Computed values

Crystal, Space group, Case, Theory, Remark, Result
Ta2Si, I4/mcm, "free-standing 1.17 nm thick (101) film, 18 atomic layers, both faces Ta-terminated and cut 0.34 Å above the next Si layer, 300 K, current along [1-1-1]", RPBE on rescaled r²SCAN geometries, not checked against measurements, ballistic conductance per width G/W at -0.2 eV relative to the Fermi level 4.63 G₀/nm; ballistic conductance per width G/W at -0.1 eV relative to the Fermi level 4.41 G₀/nm; ballistic conductance per width G/W at +0.1 eV relative to the Fermi level 4.20 G₀/nm; ballistic conductance per width G/W at +0.2 eV relative to the Fermi level 4.54 G₀/nm
Au, Fm-3m, "free-standing 1.19 nm thick (111) film, 5 atomic layers, with 6.8 F atoms/nm² adsorbed in an ordered layer on the top face, 300 K, current along [1-21]", PBEsol on rescaled r²SCAN geometries, not checked against measurements, Sharvin conductance per unit width 10.9 G₀/nm; specific ballistic conductance Gb/A 0.718 ×10¹⁵ S/m²; ballistic conductance per area normalized to the bulk value 0.813; fraction of bulk conductivity at the same constant scattering time 0.658; ballistic conductance ratio G/G_clean (same crystallographic direction) 0.832
tantalum nitride, Fm3̄m, "unsupported 1.09-nm-thick nanosheet with (110) faces, made, 7-atomic-layer film with current flowing along [001] at 300 K", RPBE on rescaled r²SCAN geometries, not checked against measurements, Sharvin conductance per unit width 11.0 G₀/nm; specific ballistic conductance Gb/A 0.775 ×10¹⁵ S/m²; ballistic conductance per area normalized to the bulk value 0.533; fraction of bulk conductivity at the same constant scattering time 0.258; relative contribution of the majority spin channel to the total ballistic conductance 49 %
copper dialuminide, I4/mcm, "unsupported 4.8-nm-thick nanosheet with (110) faces, made, [11̄1̄] transport at 300 K, 45-atomic-layer slab with two Al-terminated surfaces, each cleaved 1.35 Å above the underlying Al layer", PBEsol on rescaled r²SCAN geometries, not checked against measurements, Sharvin conductance per unit width 49.0 G₀/nm; specific ballistic conductance Gb/A 0.788 ×10¹⁵ S/m²; ballistic conductance per area normalized to the bulk value 0.801; fraction of bulk conductivity at the same constant scattering time 0.651
AuAl2, Fm-3m, "free-standing 0.5 nm thick (100) film, 3 atomic layers, both faces Al-terminated, 300 K, current along [001]", PBEsol on rescaled r²SCAN geometries, not checked against measurements, Sharvin conductance per unit width 6.95 G₀/nm; specific ballistic conductance Gb/A 1.08 ×10¹⁵ S/m²; ballistic conductance per area normalized to the bulk value 1.45; fraction of bulk conductivity at the same constant scattering time 1.26
osmium, P6₃/mmc, "unsupported 1.08-nm-thick nanosheet with (0001) faces, made, thickness: 5 atomic layers, top-side adsorbate: ordered Cl at 7.7 atoms/nm², temperature: 300 K, transport direction: [11̄00]", r2SCAN, not checked against measurements; the adsorbed atoms are so close that they probably repel and overlap, ballistic conductance per width G/W at -0.2 eV relative to the Fermi level 15.7 G₀/nm; ballistic conductance per width G/W at -0.1 eV relative to the Fermi level 17.0 G₀/nm; ballistic conductance per width G/W at +0.1 eV relative to the Fermi level 17.4 G₀/nm; ballistic conductance per width G/W at +0.2 eV relative to the Fermi level 18.1 G₀/nm
Al3 Pt2, P3̄m1, "unsupported 0.8-nm-thick nanosheet with (101̄0) faces, made, 7 atomic layers, Al-terminated on both sides, T = 300 K, transport along [12̄10]", PBEsol + non-self-consistent spin-orbit coupling on rescaled r²SCAN geometries, not checked against measurements, ballistic conductance per width G/W at -0.2 eV relative to the Fermi level 3.26 G₀/nm; ballistic conductance per width G/W at -0.1 eV relative to the Fermi level 2.99 G₀/nm; ballistic conductance per width G/W at +0.1 eV relative to the Fermi level 2.94 G₀/nm; ballistic conductance per width G/W at +0.2 eV relative to the Fermi level 4.57 G₀/nm
titanium disilicide, Fddd, "unsupported 1.24-nm-thick nanosheet with (010) faces, made, 18-atomic-layer slab, a shortest and c longest, Si termination on both sides, each cut 0.72 Å above the next Ti plane, ordered H overlayer adsorbed on the top side at a coverage of 4.9 atoms nm⁻², T = 300 K, I ∥ [100]", PBEsol on rescaled r²SCAN geometries, not checked against measurements, Sharvin conductance per unit width 8.30 G₀/nm; specific ballistic conductance Gb/A 0.523 ×10¹⁵ S/m²; ballistic conductance per area normalized to the bulk value 0.778; fraction of bulk conductivity at the same constant scattering time 0.499; ballistic conductance ratio G/G_clean (same crystallographic direction) 0.885
Ag, Fm-3m, "free-standing 1.19 nm thick (111) film, 5 atomic layers, with 6.9 Cl atoms/nm² adsorbed in an ordered layer on the top face, 300 K, current along [1-21]", r2SCAN, not checked against measurements; the adsorbed atoms are so close that they probably repel and overlap, ballistic conductance per width G/W at -0.2 eV relative to the Fermi level 12.1 G₀/nm; ballistic conductance per width G/W at -0.1 eV relative to the Fermi level 11.6 G₀/nm; ballistic conductance per width G/W at +0.1 eV relative to the Fermi level 11.0 G₀/nm; ballistic conductance per width G/W at +0.2 eV relative to the Fermi level 10.3 G₀/nm
tantalum disilicide, P6₂22, "unsupported 1.31-nm-thick nanosheet with (0001) faces, made, 6-atomic-layer film with current flowing along [101̄0] at 300 K", PBEsol + non-self-consistent spin-orbit coupling on rescaled r²SCAN geometries, not checked against measurements, ballistic conductance per width G/W at -0.2 eV relative to the Fermi level 8.08 G₀/nm; ballistic conductance per width G/W at -0.1 eV relative to the Fermi level 8.13 G₀/nm; ballistic conductance per width G/W at +0.1 eV relative to the Fermi level 8.66 G₀/nm; ballistic conductance per width G/W at +0.2 eV relative to the Fermi level 7.91 G₀/nm
dinickel silicide, Pnma, "unsupported 0.92-nm-thick nanosheet with (010) faces, made, 5-atomic-layer film with current flowing along [001] at 300 K", PBEsol on rescaled r²SCAN geometries, not checked against measurements, ballistic conductance per width G/W at -0.2 eV relative to the Fermi level 4.93 G₀/nm; ballistic conductance per width G/W at -0.1 eV relative to the Fermi level 4.98 G₀/nm; ballistic conductance per width G/W at +0.1 eV relative to the Fermi level 9.55 G₀/nm; ballistic conductance per width G/W at +0.2 eV relative to the Fermi level 9.58 G₀/nm
Al3Hf, I4/mmm, "free-standing 0.81 nm thick (101) film, D022 structure, 9 atomic layers, both faces Al-terminated and cut 0.90 Å above the next Al layer, 300 K, current along [010]", RPBE on rescaled r²SCAN geometries, not checked against measurements; partly reconstructed from the ideal cut, ballistic conductance per width G/W at -0.2 eV relative to the Fermi level 4.98 G₀/nm; ballistic conductance per width G/W at -0.1 eV relative to the Fermi level 3.76 G₀/nm; ballistic conductance per width G/W at +0.1 eV relative to the Fermi level 3.52 G₀/nm; ballistic conductance per width G/W at +0.2 eV relative to the Fermi level 4.58 G₀/nm
Cu3Al, Pmmn, "free-standing 1.47 nm thick (100) film, with the a axis shorter than b, 7 atomic layers, 300 K, current along [001]", r2SCAN, not checked against measurements, Sharvin conductance per unit width 16.6 G₀/nm; specific ballistic conductance Gb/A 0.876 ×10¹⁵ S/m²; ballistic conductance per area normalized to the bulk value 0.928; fraction of bulk conductivity at the same constant scattering time 0.850
OsSi, Pm-3m, "free-standing 2.29 nm thick (110) film, 11 atomic layers, 300 K, current along [001]", r2SCAN, not checked against measurements, ballistic conductance per width G/W at -0.2 eV relative to the Fermi level 18.4 G₀/nm; ballistic conductance per width G/W at -0.1 eV relative to the Fermi level 17.3 G₀/nm; ballistic conductance per width G/W at +0.1 eV relative to the Fermi level 15.5 G₀/nm; ballistic conductance per width G/W at +0.2 eV relative to the Fermi level 15.2 G₀/nm
PtAl, P213, "free-standing 1.22 nm thick (100) film, 10 atomic layers, both faces Al/Pt-terminated and cut 0.92 Å above the next Al/Pt layer, with 4.2 N atoms/nm² adsorbed in an ordered layer on the top face, 300 K, current along the more conductive in-plane <100> axis", RPBE on rescaled r²SCAN geometries, not checked against measurements, Sharvin conductance per unit width 3.81 G₀/nm; specific ballistic conductance Gb/A 0.239 ×10¹⁵ S/m²; ballistic conductance per area normalized to the bulk value 1.03; fraction of bulk conductivity at the same constant scattering time 0.860; ballistic conductance ratio G/G_clean (same crystallographic direction) 0.730
niobium disilicide, P6₂22, "unsupported 0.78-nm-thick nanosheet with (101̄1) faces, made, [112̄3̄] transport at 300 K, 20-atomic-layer slab with two Si-terminated surfaces, each cleaved 0.67 Å above the underlying Si layer", PBEsol + non-self-consistent spin-orbit coupling on rescaled r²SCAN geometries, not checked against measurements; partly reconstructed from the ideal cut, ballistic conductance per width G/W at -0.2 eV relative to the Fermi level 2.46 G₀/nm; ballistic conductance per width G/W at -0.1 eV relative to the Fermi level 1.52 G₀/nm; ballistic conductance per width G/W at +0.1 eV relative to the Fermi level 2.28 G₀/nm; ballistic conductance per width G/W at +0.2 eV relative to the Fermi level 2.70 G₀/nm
tantalum carbide, Fm3̄m, "unsupported 0.47-nm-thick nanosheet with (110) faces, made, 3-atomic-layer film with current flowing along [001] at 300 K", PBEsol on rescaled r²SCAN geometries, not checked against measurements, Sharvin conductance per unit width 3.88 G₀/nm; specific ballistic conductance Gb/A 0.639 ×10¹⁵ S/m²; ballistic conductance per area normalized to the bulk value 0.672; fraction of bulk conductivity at the same constant scattering time 0.266; relative contribution of the majority spin channel to the total ballistic conductance 48 %
NbP, I41md, "free-standing 0.66 nm thick (112) film, 6 atomic layers, unlike faces with the top one Nb-terminated, with 3.4 H atoms/nm² adsorbed in an ordered layer on the top face, 300 K, current along [11-1]", r2SCAN, not checked against measurements; very sensitive to the Fermi level, ballistic conductance per width G/W at -0.2 eV relative to the Fermi level 1.89 G₀/nm; ballistic conductance per width G/W at -0.1 eV relative to the Fermi level 2.21 G₀/nm; ballistic conductance per width G/W at +0.1 eV relative to the Fermi level 2.49 G₀/nm; ballistic conductance per width G/W at +0.2 eV relative to the Fermi level 2.44 G₀/nm
Mo3Si, Pm-3n, "free-standing 0.74 nm thick (111) film, 11 atomic layers, both faces Si-terminated, 300 K, current along [10-1]", r2SCAN, not checked against measurements, ballistic conductance per width G/W at -0.2 eV relative to the Fermi level 3.79 G₀/nm; ballistic conductance per width G/W at -0.1 eV relative to the Fermi level 3.24 G₀/nm; ballistic conductance per width G/W at +0.1 eV relative to the Fermi level 2.01 G₀/nm; ballistic conductance per width G/W at +0.2 eV relative to the Fermi level 1.91 G₀/nm
tantalum phosphide, I4₁md, "unsupported 2.85-nm-thick nanosheet with (001) faces, made, thickness: 20 atomic layers, termination: asymmetric (Ta on top), temperature: 300 K, transport axis: in-plane <100> with the higher conductance", PBEsol on rescaled r²SCAN geometries, not checked against measurements; functionals differ widely on its moments, Sharvin conductance per unit width 12.7 G₀/nm; specific ballistic conductance Gb/A 0.346 ×10¹⁵ S/m²; ballistic conductance per area normalized to the bulk value 6.79; fraction of bulk conductivity at the same constant scattering time 4.85
nickel, Fm3̄m, "unsupported 1.8-nm-thick nanosheet with (111) faces, made, 9-atomic-layer film with current flowing along [12̄1] at 300 K", PBEsol, not checked against measurements, Sharvin conductance per unit width 35.7 G₀/nm; specific ballistic conductance Gb/A 1.54 ×10¹⁵ S/m²; ballistic conductance per area normalized to the bulk value 0.810; fraction of bulk conductivity at the same constant scattering time 0.812; relative contribution of the majority spin channel to the total ballistic conductance 32 %
nickel monosilicide, Pnma, "unsupported 1.28-nm-thick nanosheet with (100) faces, made, conduction along [001] at 300 K, slab of 20 atomic layers cleaved to leave Si 0.87 Å above the underlying Ni plane on each face, ordered array of 5.4 O adatoms per nm² on the upper face", PBEsol on rescaled r²SCAN geometries, not checked against measurements, Sharvin conductance per unit width 5.17 G₀/nm; specific ballistic conductance Gb/A 0.314 ×10¹⁵ S/m²; ballistic conductance per area normalized to the bulk value 0.614; fraction of bulk conductivity at the same constant scattering time 0.325; ballistic conductance ratio G/G_clean (same crystallographic direction) 0.811
niobium arsenide, I4₁md, "unsupported 0.69-nm-thick nanosheet with (100) faces, made, thickness: 4 atomic layers, top-side adsorbate: ordered N at 2.4 atoms/nm², temperature: 300 K, transport direction: [010]", RPBE on rescaled r²SCAN geometries, not checked against measurements; functionals differ widely on its moments, Sharvin conductance per unit width 2.24 G₀/nm; specific ballistic conductance Gb/A 0.248 ×10¹⁵ S/m²; ballistic conductance per area normalized to the bulk value 4.63; fraction of bulk conductivity at the same constant scattering time 1.55; relative contribution of the majority spin channel to the total ballistic conductance 38 %; ballistic conductance ratio G/G_clean (same crystallographic direction) 0.529
diplatinum silicide, I4/mmm, "unsupported 0.41-nm-thick nanosheet with (112) faces, made, 2-atomic-layer film with current flowing along [111̄] at 300 K", PBEsol on rescaled r²SCAN geometries, not checked against measurements, ballistic conductance per width G/W at -0.2 eV relative to the Fermi level 5.65 G₀/nm; ballistic conductance per width G/W at -0.1 eV relative to the Fermi level 5.68 G₀/nm; ballistic conductance per width G/W at +0.1 eV relative to the Fermi level 6.03 G₀/nm; ballistic conductance per width G/W at +0.2 eV relative to the Fermi level 5.83 G₀/nm